Computed values

Calculations on natrolite (Na₂Al₂Si₃O₁₀·2H₂O) with r²SCAN shifted to the HSE06 gap yield an onset of direct absorption at 1 per μm of 7.55 eV, a calculated onset above band gap of 1.14 eV, an onset of direct absorption at 10 per μm of 8.29 eV, a direct absorption at 589 nm of 0.00 per μm and an efficiency of an ideal solar cell 0.5 μm thick by direct absorption of 0.0 %.
Calculations on YFe(AsO₄)₂ [I-4m2, No. 119] with r²SCAN+U shifted to the HSE06 gap yield an onset of direct absorption at 1 per μm of 3.63 eV, a calculated onset above band gap of 0.11 eV, an onset of direct absorption at 10 per μm of 3.80 eV, a direct absorption at 589 nm of 0.00 per μm and an efficiency of an ideal solar cell 0.5 μm thick by direct absorption of 0.8 %.
Calculations on CsNa2Y2(BO3)(PO4)2 [Cmcm] with r²SCAN shifted to the HSE06 gap yield an onset of direct absorption at 1 per μm of 7.56 eV, a calculated onset above band gap of 0.82 eV, an onset of direct absorption at 10 per μm of 7.94 eV, a direct absorption at 589 nm of 0.00 per μm and an efficiency of an ideal solar cell 0.5 μm thick by direct absorption of 0.0 %.
With r²SCAN shifted to the HSE06 gap + spin-orbit coupling, we obtain for Sr2CaPbS4 [P2/m] an onset of direct absorption at 1 per μm of 2.93 eV, a calculated onset above band gap of 0.05 eV, an onset of direct absorption at 10 per μm of 3.42 eV, a direct absorption at 589 nm of 0.00 per μm and an efficiency of an ideal solar cell 0.5 μm thick by direct absorption of 5.4 %.
With r²SCAN+rVV10 shifted to the HSE06 gap, we obtain for HgBr₂ [P-3m1, No. 164] an onset of direct absorption at 1 per μm of 3.11 eV, a calculated onset above band gap of 0.47 eV, an onset of direct absorption at 10 per μm of 3.57 eV, a direct absorption at 589 nm of 0.00 per μm and an efficiency of an ideal solar cell 0.5 μm thick by direct absorption of 3.7 %.
With r²SCAN+rVV10 shifted to the HSE06 gap, we obtain for tetragonal BiOBr [P4/nmm] an onset of direct absorption at 1 per μm of 3.80 eV, a calculated onset above band gap of 0.76 eV, an onset of direct absorption at 10 per μm of 4.29 eV, a direct absorption at 589 nm of 0.00 per μm and an efficiency of an ideal solar cell 0.5 μm thick by direct absorption of 0.3 %.
With r²SCAN+rVV10 shifted to the HSE06 gap, we obtain for C₈H₇N₃O₃ [Cc, No. 9] an onset of direct absorption at 1 per μm of 2.79 eV, a calculated onset above band gap of 0.07 eV, an onset of direct absorption at 10 per μm of 3.01 eV, a direct absorption at 589 nm of 0.00 per μm and an efficiency of an ideal solar cell 0.5 μm thick by direct absorption of 7.2 %.
Calculations on K₂PdS₈O₂₆ [P-1, No. 2] with r²SCAN shifted to the HSE06 gap yield an onset of direct absorption at 1 per μm of 5.05 eV, a calculated onset above band gap of 1.24 eV, an onset of direct absorption at 10 per μm of 5.08 eV, a direct absorption at 589 nm of 0.00 per μm and an efficiency of an ideal solar cell 0.5 μm thick by direct absorption of 0.0 %.
Calculations on CsIF₄ [I4/mcm, No. 140] with r²SCAN shifted to the HSE06 gap yield an onset of direct absorption at 1 per μm of 5.05 eV, a calculated onset above band gap of 0.39 eV, an onset of direct absorption at 10 per μm of 6.62 eV, a direct absorption at 589 nm of 0.00 per μm and an efficiency of an ideal solar cell 0.5 μm thick by direct absorption of 0.0 %.
With r²SCAN shifted to the HSE06 gap, we obtain for KUTaO6 [Imma] an onset of direct absorption at 1 per μm of 4.18 eV, a calculated onset above band gap of 0.58 eV, an onset of direct absorption at 10 per μm of 4.38 eV, a direct absorption at 589 nm of 0.00 per μm and an efficiency of an ideal solar cell 0.5 μm thick by direct absorption of 0.0 %.
With r²SCAN+rVV10 shifted to the HSE06 gap, we obtain for Na₂TlNbS₄ [Fmm2, No. 42] an onset of direct absorption at 1 per μm of 2.76 eV, a calculated onset above band gap of 0.09 eV, an onset of direct absorption at 10 per μm of 2.83 eV, a direct absorption at 589 nm of 0.00 per μm and an efficiency of an ideal solar cell 0.5 μm thick by direct absorption of 7.4 %.
Calculations on Gd₃YO₆ [Cmc2₁, No. 36] with r²SCAN shifted to the HSE06 gap yield an onset of direct absorption at 1 per μm of 5.60 eV, a calculated onset above band gap of 0.30 eV, an onset of direct absorption at 10 per μm of 5.96 eV, a direct absorption at 589 nm of 0.00 per μm and an efficiency of an ideal solar cell 0.5 μm thick by direct absorption of 0.0 %.
Calculations on CsFeH₃CP₂O₁₀ [P2₁/c, No. 14] with r²SCAN+U+rVV10 shifted to the HSE06 gap yield an onset of direct absorption at 1 per μm of 4.18 eV, a calculated onset above band gap of 0.00 eV, an onset of direct absorption at 10 per μm of 4.61 eV, a direct absorption at 589 nm of 0.00 per μm and an efficiency of an ideal solar cell 0.5 μm thick by direct absorption of 0.0 %.
Calculations on C₁₆H₁₁NOS₂ [P-1, No. 2] with r²SCAN+rVV10 shifted to the HSE06 gap yield an onset of direct absorption at 1 per μm of 3.37 eV, a calculated onset above band gap of 0.03 eV, an onset of direct absorption at 10 per μm of 3.51 eV, a direct absorption at 589 nm of 0.00 per μm and an efficiency of an ideal solar cell 0.5 μm thick by direct absorption of 1.9 %.
Calculations on DyFeGe2O7 [C2/m] with r²SCAN+U shifted to the HSE06 gap (remark: 4f levels left out) yield an onset of direct absorption at 1 per μm of 4.20 eV, a calculated onset above band gap of 0.04 eV, an onset of direct absorption at 10 per μm of 4.41 eV, a direct absorption at 589 nm of 0.00 per μm and an efficiency of an ideal solar cell 0.5 μm thick by direct absorption of 0.0 %.
Calculations on Na3SrB5O10 [P-1] with r²SCAN shifted to the HSE06 gap yield an onset of direct absorption at 1 per μm of 6.74 eV, a calculated onset above band gap of 0.32 eV, an onset of direct absorption at 10 per μm of 8.40 eV, a direct absorption at 589 nm of 0.00 per μm and an efficiency of an ideal solar cell 0.5 μm thick by direct absorption of 0.0 %.
Calculations on C₅H₁₃KN₂O₉P₂ [P-1, No. 2] with r²SCAN+rVV10 shifted to the HSE06 gap yield an onset of direct absorption at 1 per μm of 5.61 eV, a calculated onset above band gap of 0.14 eV, an onset of direct absorption at 10 per μm of 6.31 eV, a direct absorption at 589 nm of 0.00 per μm and an efficiency of an ideal solar cell 0.5 μm thick by direct absorption of 0.0 %.
With r²SCAN+U shifted to the HSE06 gap, we obtain for NiSiO₃ [C2/c, No. 15] an onset of direct absorption at 1 per μm of 5.31 eV, a calculated onset above band gap of 0.43 eV, an onset of direct absorption at 10 per μm of 6.13 eV, a direct absorption at 589 nm of 0.00 per μm and an efficiency of an ideal solar cell 0.5 μm thick by direct absorption of 0.0 %.
With r²SCAN+rVV10 shifted to the HSE06 gap, we obtain for CCl₂F₂ [Fdd2, No. 43] an onset of direct absorption at 1 per μm of 7.31 eV, a calculated onset above band gap of 0.04 eV, an onset of direct absorption at 10 per μm of 7.61 eV, a direct absorption at 589 nm of 0.00 per μm and an efficiency of an ideal solar cell 0.5 μm thick by direct absorption of 0.0 %.
With r²SCAN shifted to the HSE06 gap, we obtain for CsKSeO3 [P-3m1] an onset of direct absorption at 1 per μm of 5.77 eV, a calculated onset above band gap of 0.18 eV, an onset of direct absorption at 10 per μm of 5.81 eV, a direct absorption at 589 nm of 0.00 per μm and an efficiency of an ideal solar cell 0.5 μm thick by direct absorption of 0.0 %.
With r²SCAN shifted to the HSE06 gap, we obtain for BaScIO6 [P312] an onset of direct absorption at 1 per μm of 5.10 eV, a calculated onset above band gap of 0.73 eV, an onset of direct absorption at 10 per μm of 5.52 eV, a direct absorption at 589 nm of 0.00 per μm and an efficiency of an ideal solar cell 0.5 μm thick by direct absorption of 0.0 %.
With r²SCAN+rVV10 shifted to the HSE06 gap, we obtain for C16H14N2O2S [P-1] an onset of direct absorption at 1 per μm of 3.68 eV, a calculated onset above band gap of 0.07 eV, an onset of direct absorption at 10 per μm of 4.14 eV, a direct absorption at 589 nm of 0.00 per μm and an efficiency of an ideal solar cell 0.5 μm thick by direct absorption of 0.6 %.
Calculations on Rb₂In₂B₂P₄O₁₆(OH)₂ [P-1, No. 2] with r²SCAN shifted to the HSE06 gap yield an onset of direct absorption at 1 per μm of 6.92 eV, a calculated onset above band gap of 0.65 eV, an onset of direct absorption at 10 per μm of 7.62 eV, a direct absorption at 589 nm of 0.00 per μm and an efficiency of an ideal solar cell 0.5 μm thick by direct absorption of 0.0 %.
With r²SCAN shifted to the HSE06 gap, we obtain for Li₆ZnO₄ [P4₂/nmc, No. 137] an onset of direct absorption at 1 per μm of 5.54 eV, a calculated onset above band gap of 0.04 eV, an onset of direct absorption at 10 per μm of 5.91 eV, a direct absorption at 589 nm of 0.00 per μm and an efficiency of an ideal solar cell 0.5 μm thick by direct absorption of 0.0 %.
Calculations on Li₃V₂(PO₄)₃ [P2₁/c, No. 14] with r²SCAN+U shifted to the HSE06 gap yield an onset of direct absorption at 1 per μm of 3.20 eV, a calculated onset above band gap of 0.08 eV, an onset of direct absorption at 10 per μm of 5.20 eV, a direct absorption at 589 nm of 0.00 per μm and an efficiency of an ideal solar cell 0.5 μm thick by direct absorption of 2.5 %.
With r²SCAN+rVV10 shifted to the HSE06 gap, we obtain for SrCa₂PbS₄ [Imma, No. 74] an onset of direct absorption at 1 per μm of 3.41 eV, a calculated onset above band gap of 0.23 eV, an onset of direct absorption at 10 per μm of 4.02 eV, a direct absorption at 589 nm of 0.00 per μm and an efficiency of an ideal solar cell 0.5 μm thick by direct absorption of 1.7 %.
Calculations on CeAsO₃ [P2₁/c, No. 14] with r²SCAN+U shifted to the HSE06 gap yield an onset of direct absorption at 1 per μm of 4.00 eV, a calculated onset above band gap of 0.17 eV, an onset of direct absorption at 10 per μm of 6.07 eV, a direct absorption at 589 nm of 0.00 per μm and an efficiency of an ideal solar cell 0.5 μm thick by direct absorption of 0.0 %.
With r²SCAN+rVV10 shifted to the HSE06 gap, we obtain for C₁₃H₁₈N₆O [P-1, No. 2] an onset of direct absorption at 1 per μm of 3.91 eV, a calculated onset above band gap of 0.01 eV, an onset of direct absorption at 10 per μm of 4.21 eV, a direct absorption at 589 nm of 0.00 per μm and an efficiency of an ideal solar cell 0.5 μm thick by direct absorption of 0.1 %.
With r²SCAN+U shifted to the HSE06 gap, we obtain for NaPb₂VF₈ [P-1, No. 2] an onset of direct absorption at 1 per μm of 5.52 eV, a calculated onset above band gap of 1.87 eV, an onset of direct absorption at 10 per μm of 7.14 eV, a direct absorption at 589 nm of 0.00 per μm and an efficiency of an ideal solar cell 0.5 μm thick by direct absorption of 0.0 %.
Calculations on BiV3O9 [C2221] with r²SCAN shifted to the HSE06 gap yield an onset of direct absorption at 1 per μm of 4.09 eV, a calculated onset above band gap of 0.09 eV, an onset of direct absorption at 10 per μm of 4.41 eV, a direct absorption at 589 nm of 0.00 per μm and an efficiency of an ideal solar cell 0.5 μm thick by direct absorption of 0.0 %.
With r²SCAN+rVV10 shifted to the HSE06 gap, we obtain for CdHfBr₆ [P-31c, No. 163] an onset of direct absorption at 1 per μm of 4.05 eV, a calculated onset above band gap of 0.03 eV, an onset of direct absorption at 10 per μm of 4.21 eV, a direct absorption at 589 nm of 0.00 per μm and an efficiency of an ideal solar cell 0.5 μm thick by direct absorption of 0.0 %.
Calculations on RbLiInBr₃ [P2₁/m, No. 11] with r²SCAN+rVV10 shifted to the HSE06 gap yield an onset of direct absorption at 1 per μm of 4.01 eV, a calculated onset above band gap of 0.27 eV, an onset of direct absorption at 10 per μm of 4.19 eV, a direct absorption at 589 nm of 0.00 per μm and an efficiency of an ideal solar cell 0.5 μm thick by direct absorption of 0.1 %.